Calculated properties

| Crystal | Symmetry | Functional | Total magnetic moment per atom [Bohr magnetons per atom] |
|---|---|---|---|
| Nb3Mn8Al | P3m1 | DFT (r2SCAN) | 0.00 |
| EuAl2Te4 | I422 | DFT (r2SCAN) | 0.00 |